Computed values

r²SCAN+rVV10 predicts that cubic perovskite TaAgO3 has a highest hole effective mass in any crystal direction of 1.921 m0, a splitting between the top two valence bands at the VBM of 0.52 eV and an n-type Fermi surface complexity factor N_v*K* of 0.9.
DFT (r2SCAN) predicts that Li8As2Te (space group Immm) has a highest hole effective mass in any crystal direction of 7.27 m0, a splitting between the top two valence bands at the VBM of 0.75 eV, a minimum energy separation to the next conduction band for states near the CBM of 0.93 eV, a closest approach in energy of the top valence band to the next lower band around the VBM of 0.00 eV, an abs(E_c↑ − E_c↓) of 0.00 eV and an energy separation between the VBM and the opposite-spin valence band edge of 0.00 eV.